First-principles data

r²SCAN run on melilite-type Ho2Be2GeO7 finished: energy spacing of the two uppermost valence bands = 0.00 eV